crystal; space group; case; method; remark; result
elementary step *SiH → *H + *Si on Ru(0001); -; -; rev-vdW-DF2; -; "stretched Si-H bond length in the TS geometry (bond breaking) 2.09 angstrom; magnitude of the imaginary frequency at the transition state in the rigid-slab approximation 284 cm⁻¹; q_ads(TS), net Bader charge 0.37 e; ZPE(TS) − ZPE(reactant state) -0.06 eV"
germanium-doped GaAs (F-43m) with a dopant concentration of 6.9×10²⁰ atoms/cm³ (3.12% of the gallium replaced); -; neutral dopants in a periodic supercell, undoped r2SCAN lattice parameters, without SOC; HSE06 on r2SCAN geometries; not checked against measurements; "undoped-host L-valley offset EL − Ec 0.411 eV; L-valley energy shift with respect to the CB edge due to doping 0.182 eV"
In-Ga-Zn oxide (amorphous, 1:3:2 metal atomic ratio); -; "Ga atom (bonded to 4 O; 3.53 Å from the defect) at interstitial H (charge -1; as H on metal; nearest metals Ga at 1.5 Å, Zn at 2.6 Å, Ga at 3.0 Å, Ga at 3.0 Å and Ga at 3.1 Å)"; DFT-r2SCAN; "not checked against measurements; a learned potential made the glass; usually not the lowest form at this charge; without the cell's charged background, about 0.2 eV higher per unit of positive charge; with the core hole its sign may differ"; "initial-state ΔBE(Ga 1s) vs. the Ga mean in the defect-free film 0.12 eV; initial-state ΔBE(Ga 1s) vs. the same atom without the defect -0.23 eV"
single gas-phase pair of neutral Zn and La atoms; -; lowest state found, E(AB) − E(A) − E(B); scalar-relativistic r2SCAN; not checked against measurements; "interaction energy at a separation of 0.7 Å 768.8 eV; interaction energy at a separation of 0.8 Å 456.3 eV; interaction energy at a separation of 0.9 Å 274.3 eV"
w-AlN:B with B at 20.8% of cation sites; -; 0 GPa, Al38B10N48 quasirandom supercell, single configuration; r2SCAN+rVV10; -; "average effective coordination number of Al 4.0; mean bond distance of Al to its bonded neighbours 1.874 angstrom; average effective coordination number of B 3.9; mean bond distance of B to its bonded neighbours 1.642 angstrom; average effective coordination number of N 3.6; mean bond distance of N to its bonded neighbours 1.795 angstrom"
SnO2; P42/mnm; slip by [110] on (001), between atomic planes 1.60 Å apart; PBEsol on r2SCAN geometries; "not checked against measurements; a relaxation didn't converge; the crystal came apart on this path, so it's no barrier to slip"; unstable stacking fault energy γ_usf with relaxation only normal to the slip plane 4406 mJ/m²
amorphous form of InGaZnO4; -; "O atom (neighbours In at 2.08 Å (which has 5 O), In at 2.17 Å (5 O), In at 2.19 Å (5 O), Zn at 2.25 Å (5 O); 2.54 Å from the defect) at an O vacancy (charge +1; the missing O was bonded to 3 In and 1 Ga; nearest metals In at 2.1 Å, In at 2.3 Å, Ga at 2.3 Å, In at 2.5 Å and Ga at 3.4 Å)"; DFT-r2SCAN; "a learned potential made the glass; it may ionize in a larger cell; this form is never the stable one in HSE06"; "site-projected s spin magnetisation (PAW sphere) 0.007 electrons; p-orbital spin population in the atom's PAW sphere 0.021 electrons"
clean CoSi2(111) surface with Si-Co-Si trilayer termination; -; "reaction BuSH → SBu* + H* (by S-H scission; BuSH = butanethiol), surface cell area 1.10 nm²"; rev-vdW-DF2//r2SCAN+rVV10; not checked against measurements; final-state energy with products adsorbed, relative to reactants at infinite separation -2.06 eV
interstitial O in a stack of amorphous Al2O3 between W(110) electrodes; -; 2.2 Å from the electrode's outer plane at interface 1, 8.8×10¹³ per cm²; LAK; "one site in one model; another form of the defect shifts it differently; includes a wider rearrangement of the stack; only its sign was checked against measurements"; change in n-type Schottky barrier height, ΔSBH_n (positive with rising EWF) 0.44 eV
gas-phase dissociative ionization e⁻ + GeF(dmamp) → Ge(dmamp)⁺ + F + 2 e⁻; -; dmamp: 1-dimethylamino-2-methyl-2-propoxo; r2SCAN-D4//ωB97X-D3(BJ); not checked against measurements; 0 K thermochemical threshold energy 10.94 eV
aqueous cleavage of the Sn-O bond of Sn(OH)3-OZn(OH)(H2O)2 (a cluster model of an oxide of In, Ga, Zn or Sn, such as IGZO or ITO) by OH⁻; -; 1 M etchant, +3 explicit H2O, hydrolytic cleavage; PBE0-D3(BJ)/SMD//B3LYP-D4; "this method missed its lab check; includes the metal's uptake of water; the metal may hold too few waters; forms with a further bridge, which can be much lower, were left out"; "Gibbs free energy of association of the separated reactants into the reactant complex at 25 °C -117.1 kJ mol⁻¹; relative Gibbs free energy of the Sn–O cleavage TS at 25 °C (separated reactants = 0) -66.8 kJ mol⁻¹; relative Gibbs energy of the post-reaction complex (25 °C, separated reactants as zero) -102.4 kJ mol⁻¹"
Al; Fm-3m; freestanding (111) thin film (t = 0.69 nm), 3 atomic planes, ordered array of 7.3 H adatoms per nm² on the upper surface, at 300 K, current flow in the [10-1] direction; RPBE on rescaled r2SCAN geometries; not checked against measurements; "width-normalised ballistic conductance for a chemical potential shift of -0.2 eV 7.37 G₀/nm; width-normalised ballistic conductance for a chemical potential shift of -0.1 eV 8.07 G₀/nm; width-normalised ballistic conductance for a chemical potential shift of +0.1 eV 7.50 G₀/nm; width-normalised ballistic conductance for a chemical potential shift of +0.2 eV 8.13 G₀/nm"